First-principles data

1. Ba2CuMn(P2O7)2 in P1, triclinic: r2SCAN+U single-crystal elastic constant C24 2.7 GPa, single-crystal elastic constant C25 11.4 GPa, single-crystal elastic constant C26 0.3 GPa, single-crystal elastic constant C34 -0.4 GPa, single-crystal elastic constant C35 -5.5 GPa, single-crystal elastic constant C36 5.1 GPa
2. LaYPdCu in Amm2, orthorhombic: r2SCAN single-crystal elastic constant C44 17.3 GPa, single-crystal elastic constant C55 26.0 GPa, single-crystal elastic constant C66 24.2 GPa
3. Mg3Pt12Al in P4/mmm, tetragonal: r2SCAN single-crystal elastic constant C11 295 GPa, single-crystal elastic constant C12 177 GPa, single-crystal elastic constant C13 174 GPa, single-crystal elastic constant C33 297 GPa, single-crystal elastic constant C44 115 GPa, single-crystal elastic constant C66 115 GPa
4. Y3CuSe2 in C2/m, monoclinic: r2SCAN single-crystal elastic constant C11 120 GPa, single-crystal elastic constant C12 45.1 GPa, single-crystal elastic constant C13 53.2 GPa, single-crystal elastic constant C22 118 GPa, single-crystal elastic constant C23 56.1 GPa, single-crystal elastic constant C33 109 GPa
5. Ca2MgSn3Te6 in C2/m, monoclinic: r2SCAN+rVV10 single-crystal elastic constant C11 102 GPa, single-crystal elastic constant C12 14.7 GPa, single-crystal elastic constant C13 17.8 GPa, single-crystal elastic constant C22 73.6 GPa, single-crystal elastic constant C23 39.4 GPa, single-crystal elastic constant C33 73.0 GPa
6. V3GeN in Cmcm, orthorhombic: r2SCAN single-crystal elastic constant C44 41.2 GPa, single-crystal elastic constant C55 122 GPa, single-crystal elastic constant C66 152 GPa
7. Cr2Mn3C2 in C2/c, monoclinic: r2SCAN single-crystal elastic constant C11 273 GPa, single-crystal elastic constant C12 67.2 GPa, single-crystal elastic constant C13 75.2 GPa, single-crystal elastic constant C22 275 GPa, single-crystal elastic constant C23 73.8 GPa, single-crystal elastic constant C33 340 GPa
8. Bi3IrO7 in Cmcm, orthorhombic: r2SCAN single-crystal elastic constant C11 225 GPa, single-crystal elastic constant C12 111 GPa, single-crystal elastic constant C13 104 GPa, single-crystal elastic constant C22 221 GPa, single-crystal elastic constant C23 107 GPa, single-crystal elastic constant C33 265 GPa
9. Ag3Au2Zn in Cmmm, orthorhombic: r2SCAN single-crystal elastic constant C44 33.1 GPa, single-crystal elastic constant C55 38.1 GPa, single-crystal elastic constant C66 51.7 GPa
10. copper(I) telluride (Cu2Te) in C2/m, monoclinic: r2SCAN+rVV10 single-crystal elastic constant C11 132 GPa, single-crystal elastic constant C12 46.8 GPa, single-crystal elastic constant C13 12.9 GPa, single-crystal elastic constant C22 95.6 GPa, single-crystal elastic constant C23 21.1 GPa, single-crystal elastic constant C33 39.6 GPa
11. Ca2VPt7P3 in I-4m2: r2SCAN single-crystal elastic constant C11 240 GPa, single-crystal elastic constant C12 120 GPa, single-crystal elastic constant C13 128 GPa, single-crystal elastic constant C33 259 GPa, single-crystal elastic constant C44 66.0 GPa, single-crystal elastic constant C66 39.0 GPa
12. MgGeSe2 in P-3m1, trigonal: r2SCAN single-crystal elastic constant C11 110 GPa, single-crystal elastic constant C12 39.6 GPa, single-crystal elastic constant C13 37.4 GPa, single-crystal elastic constant C33 125 GPa, single-crystal elastic constant C44 41.8 GPa, single-crystal elastic constant C14 10.7 GPa
13. Sr6Co3ScO12 in P1, triclinic: r2SCAN+U single-crystal elastic constant C45 18.1 GPa, single-crystal elastic constant C46 17.0 GPa, single-crystal elastic constant C56 14.0 GPa
14. Ag2MgSiS4 in I-4, tetragonal: r2SCAN single-crystal elastic constant C11 79.9 GPa, single-crystal elastic constant C12 55.0 GPa, single-crystal elastic constant C13 55.0 GPa, single-crystal elastic constant C33 75.7 GPa, single-crystal elastic constant C44 19.7 GPa, single-crystal elastic constant C66 25.4 GPa
15. InTaSe2 in P-6m2, hexagonal: r2SCAN single-crystal elastic constant C11 127 GPa, single-crystal elastic constant C12 35.2 GPa, single-crystal elastic constant C13 7.2 GPa, single-crystal elastic constant C33 100 GPa, single-crystal elastic constant C44 7.4 GPa
16. EuNiSi2 in Cmcm: r2SCAN single-crystal elastic constant C44 84.7 GPa, single-crystal elastic constant C55 57.0 GPa, single-crystal elastic constant C66 77.1 GPa